{"compound": "the reaction MoO(OH)I2* + H* → MoOI2* + H2O* on Mo(111)", "method": "harmonic transition-state theory on optB88-vdW//rev-vdW-DF2", "remark": "the same calculation in rev-vdW-DF2 missed its lab check on barriers; a bond is so stretched that an adsorbate may be little more than its pieces; the barrier may be far too high, as the path may not begin at the reactant's lowest pose; probably too high; only an estimate, as no saddle converged", "log10 of the backward rate constant in s⁻¹ (300 °C, per site at unit coverages)": 2.4}
{"compound": "elementary step H2* → 2H* on Ru(0001) in the presence of 5.9 C2H5* per nm²", "system": "1.02 nm² cell", "method": "harmonic transition-state theory on r²SCAN+rVV10//rev-vdW-DF2", "remark": "the same calculation in rev-vdW-DF2 missed its lab check on clean surfaces' barriers; getting through the layer probably has a higher barrier; no saddle, as the path falls straight to the products", "log10 of the backward rate constant in s⁻¹ (300 °C, per site at unit coverages)": 4.3, "log10 of the reaction probability per collision from the gas (300 °C, if the layer doesn't block it)": 0.0}
{"compound": "elementary step NH2* → NH* + H* on the Si termination of tetragonal MoSi2(112) at 9.7 nm⁻² N precoverage", "system": "1.24 nm² cell", "method": "harmonic transition-state theory on RPBE//rev-vdW-DF2", "remark": "the surface itself rearranges; the layer rearranges into a lower form than its reference; the layer has a lower arrangement that the search missed; the barrier may be too high, as the path starts above the reactants' lowest state; may include a further rebuilding of the surface; the barrier may be too low, as DFT didn't follow the whole path", "log10 of the backward rate constant in s⁻¹ (300 °C, per site at unit coverages)": -8.3}
{"compound": "reaction Ti(N(CH3)2)2(Cp)* → Ti(N(CH3)2)2* + (Cp)* on Si-terminated C54-TiSi2(111)", "method": "harmonic transition-state theory on optB88-vdW//rev-vdW-DF2", "remark": "the same calculation in rev-vdW-DF2 missed its lab check on barriers; the surface itself rearranges; the barrier may be too low, as DFT didn't follow the whole path; DFT didn't follow the whole path", "log10 of the backward rate constant in s⁻¹ (300 °C, per site at unit coverages)": 4.9}